Cd1 S3 Se1 Zn3 (R3m, no. 160), fixed MgZn3S3Se cell by RS-DDH => calculated band gap 2.65 eV
cubic K2GeF6 by PBEsol => calculated smallest direct gap 6.143 eV
Al3 In3 P2 Sb4 (P3m1, no. 156) by r2SCAN+SOC => mean atomic volume 29.0 Å^3/atom
Au1 Cu1 K2 Te2 (C2/m, no. 12) by r2SCAN+D4 (remark: doubtful: it includes the strain energy of another functional's geometry) => formation enthalpy -0.68 eV per atom
Cu2 In1 Pt1 (P4/mmm, no. 123) by r2SCAN => D_calc 12.40 g/cc, mean NN distance 2.733 angstrom, unit cell dimension a 3.919 angstrom, c-axis length 3.810 angstrom, mean distance d_avg of the 12 nearest atoms from the Pt site 2.746 angstrom
C1 N3 Ta2 Ti2 (P3m1, no. 156) by HSE06 => calculated band gap 0.00 eV
Ga2B6N5P3 (P3m1), on the lattice of Al2B6N5P3 by HSE06 => calculated band gap 1.07 eV
Al1 Be2 Cu1 Te4 (I-42m, no. 121), under 4.5 GPa pressure by HSE06 => calculated smallest direct gap 2.336 eV
Br6 Cu1 Hf1 Li1 (R3, no. 146) by SCAN (remark: doubtful: it includes the strain energy of another functional's geometry) => formation enthalpy -1.45 eV per atom
As4 Cd2 Ge1 Si1 (I-4, no. 82), under 1.5 GPa pressure by PBEsol => mean atomic volume 23.8 Å^3/atom
Ge1 Zr1 (Cmcm, no. 63) by r2SCAN => D_calc 7.253 g/cc, mean NN distance 2.683 angstrom, unit cell dimension a 3.828 angstrom, b-axis lattice constant 10.14 angstrom, c-axis length 3.865 angstrom, mean distance d_avg of the 9 nearest atoms from the Ge site 2.793 angstrom
In1 Pd1 (P63/mmc, no. 194), fixed InCu cell by r2SCAN (remark: without LO-TO splitting) => highest Γ-point phonon frequency 356 1/cm